crystal & symmetry & method & incompressibility [GPa] \\
\hline
tetragonal NiCu$_{12}$Zn$_{3}$ intermetallic & #123 & r2SCAN meta-GGA & 156 \\
NaTc12Br25 & P-1 & r2SCAN+rVV10 & 15 \\